Simulation summary

* O vacancy near the amorphous HfO2/amorphous SiO2 interface (model 2), 1.2 Å into the amorphous SiO2 from interface 1, total charge 0, reaction: Si-Si + HF → Si-F + H-Si: HISS (remark: one path at one site in one model; an end point may not be fully relaxed; may include a change elsewhere in the stack; the reactants have a lower arrangement; not checked against measurements) energy change from the isolated neutral site and gaseous HF to the initial state -0.23 eV
* normal In–O bond near the Al2O3/In0.5Ga0.5As interface on the cation-terminated (001) face, 0.5 Å into the amorphous Al2O3 from interface 1, the upper cation-terminated (001) face of In0.5Ga0.5As against Al2O3, total charge 0, reaction: among the atoms of In-O + HF, a step that breaks In-O and F-H and forms O-H: r2SCAN+rVV10 (remark: one path at one site in one model; not checked against measurements) energy change from the isolated neutral site and gaseous HF to the initial state 0.29 eV, final-state energy on the reaction path, measured from the unreacted neutral site and isolated HF -0.78 eV
* a regular Si-O bond near the interface of SiO2 on Si0.5Ge0.5(001) strained to Si, 0.8 Å into the amorphous SiO2 from interface 1, total charge 0, reaction: Si-O + HF → Si-F + H-O: r²SCAN (remark: one path at one site in one model; an end point may not be fully relaxed; not checked against measurements) energy change from the isolated neutral site and gaseous HF to the initial state -0.19 eV, E_TS relative to neutral site + HF(g) 1.50 eV, final-state energy on the reaction path, measured from the unreacted neutral site and isolated HF 1.11 eV
* regular Hf-O bond near the interface of HfO2/nitrided SiO2 on Si(001), 1.1 Å into the amorphous SiO2 from interface 2, the first interface of SiO2 with HfO2, total charge 0, reaction: Hf-O + HF → Hf-F + H-O: r²SCAN (remark: one path at one site in one model; may include a change elsewhere in the stack; not checked against measurements) energy change from the isolated neutral site and gaseous HF to the initial state -0.39 eV
* a regular Hf-O bond near the interface of amorphous HfO2 on monolayer WS2, 2.2 Å into the amorphous HfO2 from interface 1, total charge 0, reaction: Hf-O + HF → Hf-F + H-O: RPBE (remark: one path at one site in one model; the start was held apart, and is no minimum; not checked against measurements) energy change from the isolated neutral site and gaseous HF to the initial state 1.15 eV
* V_O near the SiO2/polar-face 4H-SiC interface (model 3), 0.6 Å into the amorphous SiO2 from interface 2, the C face, (000-1), of 4H-SiC against SiO2, total charge 0, reaction: Si-C + HF → Si-F + H-C: r²SCAN (remark: one path at one site in one model; may include a change elsewhere in the stack; not checked against measurements) energy change from the isolated neutral site and gaseous HF to the initial state -0.12 eV, E_TS relative to neutral site + HF(g) 2.38 eV, final-state energy on the reaction path, measured from the unreacted neutral site and isolated HF -0.96 eV